| Compound | Case | Functional | Remark | Result |
|---|---|---|---|---|
| clean GaN(10-10) slab | surface Ga atom (bonded to 3 N, and to O of the adsorbate; 0.1 Å below the adsorbate-free surface's top heavy atom) beside intact adsorbed MeOH, surface coverage 1.01 nm⁻² | r²SCAN ΔSCF on r²SCAN+rVV10 geometries | its lab check passed, but had no case like this; at best metastable, as a reacted form is lower | core-level Ga 2p3/2 binding-energy shift (relative to the substrate's own line) 0.51 eV; initial-state part of the Ga 2p3/2 shift (relative to the substrate's own line) 0.29 eV; final-state (screening) part of the Ga 2p3/2 shift (relative to the substrate's own line) 0.22 eV |
| diamond(100)-(2×1), with one F on each dimer atom | etch step F(g) → F (on the site's own C), with the surface's C-C parted (the first reaction of F• near the C-C back bond of (*C)2(*CF)CF), 1.01 nm² cell | transition-state theory on HSE06-D3(BJ)//r²SCAN+rVV10 | this method missed its lab check on barriers; another bond may react more easily; semilocal DFT tends to lower or remove radicals' barriers | log10 of the rate of crossing the barrier in s⁻¹ (from the gas at 1 Torr, per free site, 25 °C) -43.8; log10 of the rate of crossing the barrier in s⁻¹ (from the gas at 1 Torr, per free site, 250 °C) -23.4; log10 of the rate of crossing the barrier in s⁻¹ (from the gas at 1 Torr, per free site, 600 °C) -12.5 |
| non-crystalline In–Ga–Zn oxide with [In]:[Ga]:[Zn] = 1:1:4 | Ga atom (bonded to 5 O; 3.70 Å from the defect) at interstitial H (charge -1; as H on metal; nearest metals Zn at 1.8 Å, Ga at 1.8 Å, Zn at 2.2 Å, Zn at 2.5 Å and Zn at 2.7 Å) | LAK on r²SCAN geometries | such values missed their lab check; a learned potential made the glass; usually not the lowest form at this charge | quadrupole coupling C_Q of ⁷¹Ga -10.3 MHz |
| rock-salt MgO supercell with 4 of its 16 Mg atoms replaced by Be | one SQS, (111)-oriented film, in-plane lattice fixed to that of VN, space group P1, pseudocubic a ≤ b ≤ c | LDA | not checked against measurements; for one orientation of the dopants; the film keeps a shear from its dopants' order; includes local shifts around the defects | ionic polarization from formal charges 35.3 μC/cm² |